Calculated properties

With DFT-HSE06, we obtain for a (11-20) slab of rhombohedral KIrF6 in R-3m (11.4 Å thick film) a surface energy per unit area of 0.06 J/m². With r²SCAN+SOC, we obtain for a (0 1 0) slab of orthorhombic CdSiN2 in Pna21 (6.7 Å thick film) (remark: doubtful: it includes the strain energy of another functional's geometry) a surface energy per unit area of 1.89 J/m². Calculations on a (1 0 0) slab of tetragonal TiPt7 in I4/mmm (7.8 Å thick film) with DFT-r2SCAN yield a surface energy per unit area of 2.21 J/m². Calculations on a (1 0 0) slab of tetragonal Ga5As4Sb in I-4m2 (8.1 Å thick film) with SevenNet-0 (machine-learned potential) yield a surface energy per unit area of 0.48 J/m². With PET-OMat-S (machine-learned potential), we obtain for a (1 0 0) slab of tetragonal BaMnFeAs2 in I-4m2 (7.9 Å thick film) a surface energy per unit area of 0.78 J/m². Calculations on a (11-20) slab of rhombohedral InGa3BP5 in R3m (3.8 Å thick film) with DFT-HSE06 yield a surface energy per unit area of 0.43 J/m². With DFT-PBEsol, we obtain for a (0 1 0) slab of monoclinic Sc6As2S in C2/m (7.4 Å thick film) a surface energy per unit area of 1.49 J/m². Calculations on a (10-10) slab of hexagonal La2Cu3Ga6 in P-62m (13.1 Å thick film) with DFT-r2SCAN (remark: doubtful: the cells may differ in a second way, such as a distortion that only some of them made, so their differences needn't come from the stated change) yield a surface energy per unit area of 1.18 J/m². With r²SCAN+SOC, we obtain for a (1 0 0) slab of monoclinic WTi3Mo2C6 in C2/m (9.2 Å thick film) (remark: doubtful: it includes the strain energy of another functional's geometry) a surface energy per unit area of 3.11 J/m². Calculations on a (11-20) slab of hexagonal MgCuP in P63mc (3.9 Å thick film) with DFT-HSE06 yield a surface energy per unit area of 1.03 J/m². Calculations on the (10-10) surface of MnFe in P-3m1 (8.5 Å film) with MEAM (force field) yield a surface energy per unit area of 1.75 J/m². With PET-OMAD-S (machine-learned potential), we obtain for a (1 0 0) slab of orthorhombic BaZn2Al5 in Immm (10.6 Å thick film) a surface energy per unit area of 0.65 J/m². Calculations on a (0 0 1) slab of orthorhombic Ti5Ru6Sb in Immm (13.0 Å thick film) with r²SCAN+SOC (remark: doubtful: it includes the strain energy of another functional's geometry) yield a surface energy per unit area of 2.92 J/m². Calculations on a (11-20) slab of rhombohedral CaRhSb2 in R3m (4.3 Å thick film) with DFT-r2SCAN yield a surface energy per unit area of 0.80 J/m². With SOGGA, we obtain for a (10-11) slab of rhombohedral AgCu2Sn4 in R-3m (11.2 Å thick film) (remark: doubtful: it includes the strain energy of another functional's geometry) a surface energy per unit area of 0.77 J/m². Calculations on a (1 1 0) slab of tetragonal V2CoPd in P4/mmm (7.4 Å thick film) with DFT-HSE06 (remark: doubtful: it includes the strain energy of another functional's geometry) yield a surface energy per unit area of 2.37 J/m². With vdW-DF2, we obtain for a (1 0 0) slab of tetragonal LaIrRhSnP in P4/nmm (6.2 Å thick film) (remark: doubtful: it includes the strain energy of another functional's geometry) a surface energy per unit area of 0.59 J/m². With HSE12, we obtain for the (100) surface of SrMnGe in P4/nmm (9.9 Å film) (remark: doubtful: it includes the strain energy of another functional's geometry) a surface energy per unit area of 1.16 J/m². With DFT-HSE06, we obtain for a (1 0 0) slab of orthorhombic RbHS in Cmcm (7.3 Å thick film) a surface energy per unit area of 0.15 J/m². Calculations on a (0 0 1) slab of orthorhombic TaNb2W2Si10 in Fmmm (11.4 Å thick film) with vdW-DF2 (remark: doubtful: it includes the strain energy of another functional's geometry) yield a surface energy per unit area of 1.91 J/m². Calculations on a (0 1 0) slab of monoclinic TiAl5 in C2/m (17.1 Å thick film) with DFT-r2SCAN yield a surface energy per unit area of 0.90 J/m². Calculations on a (11-20) slab of hexagonal ScTe in P63/mmc (4.1 Å thick film) with DFT-PBEsol yield a surface energy per unit area of 0.58 J/m². With PET-MAD-S 1.6 (machine-learned potential), we obtain for a (1 1 0) slab of tetragonal Ag3Cu7 in P4/mmm (4.0 Å thick film) a surface energy per unit area of 1.40 J/m². With DFT-PBEsol, we obtain for a (10-10) slab of rhombohedral BaPt3 in R-3m (3.9 Å thick film) a surface energy per unit area of 1.30 J/m². With DFT-r2SCAN, we obtain for a (0 1 0) slab of orthorhombic La2YRhPd2Sn3 in Amm2 (6.5 Å thick film) a surface energy per unit area of 1.15 J/m². With PET-OMAD-S+D3(BJ) (machine-learned potential), we obtain for a (1 0 0) slab of orthorhombic GaAl2PSb2 in Imm2 (10.5 Å thick film) a surface energy per unit area of 0.88 J/m². With MACE-MPA-0 (machine-learned potential), we obtain for a (0 1 0) slab of monoclinic Mg2PtAg3O6 in C2/m (13.8 Å thick film) a surface energy per unit area of 0.73 J/m². With BEEF-vdW, we obtain for a (0 0 1) slab of monoclinic Au3Cu2 in C2/m (4.5 Å thick film) (remark: doubtful: it includes the strain energy of another functional's geometry) a surface energy per unit area of 0.99 J/m². Measurements on Cu0.4Au0.6 (alloy) find a mean surface energy of 0.91 J/m² (1123 K). With DFT-r2SCAN, we obtain for the (10-10) surface of ScCu3Ga2 in P63/mmc (10.7 Å film) a surface energy per unit area of 1.54 J/m². With BEEF-vdW, we obtain for a (10-10) slab of hexagonal ZrNi2Si in P63/mmc (10.2 Å thick film) (remark: doubtful: it includes the strain energy of another functional's geometry) a surface energy per unit area of 2.49 J/m². With MACE-MPA-0 (machine-learned potential), we obtain for a (0001) slab of rhombohedral VCo2Ni in R-3m (12.0 Å thick film) a surface energy per unit area of 2.57 J/m². With WC, we obtain for a (1 0 0) slab of tetragonal Ni2MnGa in I4/mmm (5.6 Å thick film) (remark: doubtful: it includes the strain energy of another functional's geometry) a surface energy per unit area of 2.26 J/m².